DFT results

Ta$_2$Nb$_4$As$_3$P$_3$ (C2, no. 5), neutral phosphorus-on-niobium antisite (site 3 of 3), pure-element reservoirs, 36-atom supercell
functional: r2SCAN+rVV10
remark: doubtful: it includes the strain energy of another functional's geometry
E$_f$: 4.14 eV

(101) TiNi$_3$Zn$_2$ surface (P4/mmm, no. 123), 10.5 Å slab
functional: OFR2
vacuum work function: 4.31 eV

ZrPtIn$_5$ (P4/mmm, no. 123), silver replacing indium (11-fold site), site fraction 1/20
functional: r2SCAN+SOC
energy of substitution: -0.32 eV

(100) LaPd$_2$Ga$_2$ surface (P4/nmm, no. 129), 4.4 Å slab
functional: OFR2
vacuum work function: 3.93 eV

Sr$_2$Pd$_2$Au$_2$As$_2$BiSb (Imma, no. 74)
functional: r2SCAN+SOC
density of states within about 0.4 eV of the Fermi energy: 0.405 states/eV per atom

(11$\bar{2}$0) Sr$_2$CuSi surface (R3m, no. 160), 8.3 Å slab
functional: r²SCAN
surface energy: 0.71 J m-2

(110) Ru$_2$PtNiAl$_4$ surface (P4/mmm, no. 123), 4.3 Å slab
functional: r2SCAN+rVV10
remark: doubtful
density of states within about 0.2 eV of the Fermi energy: 0.725 states/eV per atom

Ba2Mg2PbGe (Imma)
functional: r²SCAN
theoretical density: 5.285 g/cc
mean nearest-neighbour (NN) spacing: 3.123 Å
lattice parameter along the a axis: 6.836 Å
cell parameter along the b axis: 6.864 Å
unit-cell parameter c: 16.15 Å
mean separation ⟨d⟩ between lead and its 4 closest neighbors: 3.037 Å

Ba$_2$AgAuSb$_2$ (P$\bar{6}$m2, no. 187), silicon replacing antimony (next to 3 Ag), site fraction 1/8
functional: GGA-PBEsol
density of states within about 0.4 eV of the Fermi energy: 0.247 states/eV per atom

FeTeSe (P2/m, no. 10), neutral missing selenium atom, 24 atoms/cell
functional: EV93
remark: doubtful: the moment doesn't fit the electron count, so bands are partly filled on this k-mesh
computed energy separation between the highest filled and lowest empty states: 0.000 eV

MoMnGaC (P63mc), B substituting for C, 1 in 8
functional: r²SCAN
lattice parameter along the a axis: 3.002 Å
unit-cell parameter c: 12.69 Å
⟨d$_{NN}$⟩ (dopant site, 6-fold coordination): 2.095 Å
relative variation of the volume per atom: 0.776 %

Ti2AlC MAX phase (P63/mmc), N substituting for C, 1 in 8
functional: r²SCAN
density of states within about 0.4 eV of the Fermi energy: 0.370 states/eV per atom

Ge8Se3STe4, sheet
functional: r²SCAN
remark: doubtful: it includes the strain energy of another functional's geometry
E$_f$: -0.01 eV atom⁻¹

RbTlI$_2$ (R$\bar{3}$m, no. 166), cadmium replacing thallium, site fraction 1/7
functional: HSE
lattice parameter along the a axis: 5.129 Å
unit-cell parameter c: 25.10 Å
⟨d$_{NN}$⟩ (dopant site, 6-fold coordination): 3.446 Å
relative variation of the volume per atom: -1.282 %

Sr$_2$TiTaO$_6$ (Fm$\bar{3}$m, no. 225)
functional: BEEF-vdW
density of states within about 0.4 eV of the Fermi energy: 0.234 states/eV per atom

LaIr2PdAl4 (R-3m), Ni substituting for Al (13-fold site), 1 in 16
functional: HSE
density of states within about 0.4 eV of the Fermi energy: 0.321 states/eV per atom

(10$\bar{1}$0) MgNi$_3$ surface (P6$_3$/mmc, no. 194), 8.9 Å slab
functional: v2-sregTM
vacuum work function: 3.98 eV

ScTiNi$_5$Pd (P4/mmm, no. 123)
functional: GGA-PBEsol
mean atomic volume: 12.3 Å³ per atom

CrMn3Te8 (R-3m), sheet, 1 layer
functional: rVV10
mean nearest-neighbour (NN) spacing: 2.701 Å
distance between the outermost atomic planes: 3.210 Å
lattice parameter along the a axis: 7.565 Å

(10$\bar{1}$0) Zr$_6$CN$_2$ surface (P$\bar{3}$1m, no. 162), 4.9 Å slab
functional: GGA-PBEsol
density of states within about 0.2 eV of the Fermi energy: 0.900 states/eV per atom

HfCr$_2$Al$_5$ (C2/m, no. 12)
functional: MS-B86bl
density of states within about 0.4 eV of the Fermi energy: 0.606 states/eV per atom

(100) GdFe$_2$B$_2$ surface (I4/mmm, no. 139), 5.4 Å slab
functional: GGA-PBEsol
mean nearest-neighbour (NN) spacing: 2.089 Å
slab thickness between the outermost nuclei: 3.678 Å
shortest nearest-neighbor distance: 1.798 Å

Mg$_5$In (C2/m, no. 12), zinc replacing magnesium (site 3 of 3), site fraction 1/45
functional: mBEEF
remark: doubtful: it includes the strain energy of another functional's geometry
energy of substitution: 0.02 eV

Pb$_3$S$_2$Br$_2$ (C2/m, no. 12)
functional: DFT-LDA
electron effective mass m*: 0.30 mₑ

(10$\bar{1}$0) PbAl$_2$ZrO$_6$ surface (P$\bar{3}$m1, no. 164), 9.0 Å slab
functional: GGA-PBEsol
electron affinity (EA): 3.15 eV

scheelite-type CaMoO4 (I41/a), K substituting for Ca, 1 in 4
functional: r2SCAN+rVV10
energy of substitution: 6.03 eV

TeSe5 (C2), (100) surface, 5.3 Å film
functional: rev-vdW-DF2
ionization potential (IP): 5.95 eV

(100) ZrNb$_2$N surface (P4/nmm, no. 129), 9.8 Å slab
functional: PET-MAD-S 1.6 (machine-learned potential)
surface energy: 2.56 J m-2

Ag2SiTe3 (Cm), Au substituting for Ag, 1 in 12
functional: WC
computed largest energy gap near the Fermi level: 0.354 eV
computed energy separation between the highest filled and lowest empty states: 0.354 eV

Ti$_3$Ir$_2$Zn$_3$ (P$\bar{6}$2m, no. 189)
functional: r²SCAN
E$_f$: -0.57 eV atom⁻¹

La2AuAl6Ge4 (R-3m)
functional: PET-OMAD-S (machine-learned potential)
E$_f$: -0.48 eV atom⁻¹

Ni5Si (P-62m), (10-10) surface, 3.7 Å film
functional: SevenNet-0 (machine-learned potential)
surface energy: 1.91 J m-2